Computed values

Formula	Symmetry	System	Functional	Remark	Result
Nb1 O4 V1	Cmmm, no. 65	+0.5% biaxial strain in the (001) plane	PET-OMat-S (machine-learned potential)	-	strain energy E<sub>s</sub> 0.505 meV/atom; average of the two in-plane principal stresses (tension taken as positive) 1.403 GPa
Cl1 H2 Li2 P1	Pm, no. 6	-	DFT-PBE	-	volume 14.9 Å³/atom
hexagonal BaVS<sub>3</sub>	P6<sub>3</sub>/mmc, no. 194	-	DFT (LDA)	-	total magnetic moment per atom 0.15 μB per atom
Ag11 Cu1 Sn4	Pm, no. 6	-2% biaxial strain in the (001) plane	SevenNet-0 (machine-learned potential)	-	volume 19.0 Å³/atom
Sn1 Te2	P-3m1, no. 164	-	PBE+D3(BJ)	-	lowest ω<sub>opt</sub>(Γ) (< 0 if imaginary) 105.6 1/cm
cubic PbHfO<sub>3</sub>	-	-	DFT-PBE	-	length of lattice vector a 4.153 Å; ρ 10.06 g/cm³; mean NN distance 2.248 Å; minimum pair distance r<sub>min</sub> around Pb sites 2.936 Å
In2Al3P2As3	R3m	-	GFN1-xTB (tight binding)	-	bulk modulus B 64 GPa
ordered Mg<sub>0.75</sub>Zn<sub>0.25</sub>O	Pm-3m, no. 221	-	DFT-r2SCAN	-	calculated E<sub>g</sub> (direct) 4.282 eV
ordered AlP<sub>0.75</sub>As<sub>0.25</sub>	Amm2, no. 38	-1% biaxial strain in the (001) plane	HSE06@PBE	doubtful: the step to a band edge, which was taken from another method's bands, may not hold here	calculated band gap 1.96 eV
Li2 O5 Sn2	Ccc2, no. 37	+1.5% uniaxial strain along [010]	DFT-PBEsol	-	effective mass of electrons 0.42 m₀
Ge1 O7 Si1 Y2	Cm, no. 8	-	DFT-r2SCAN	-	effective mass of electrons 0.49 m₀
As6 Gd1 Sr2	P2<sub>1</sub>/c, no. 14	-	PBE+U	-	highest spin magnetic moment among all atomic sites 6.990 μB